DFT results

According to r2SCAN+rVV10, the (100) surface of ZnBe4Se5 (zinc beryllium selenide) (space group Cmc21, #36) has a surface energy γ of 0.60 J/m2.
At the r2SCAN+rVV10 level, K5As4 (potassium arsenide) (space group P1, #1) (remark: with most of the surface rearranged) shows an average surface energy of the equilibrium crystal shape of 0.24 J/m2, a Wulff area fraction of the main facet family of 40 %, a flatness of the minimum-surface-energy crystal shape of 1.57, an elongation of the equilibrium crystal shape of 1.43, an equilibrium crystal shape (ECS) sphericity Ψ of 0.85 and a formation energy of a 5-nanometer particle of -0.422 eV/atom.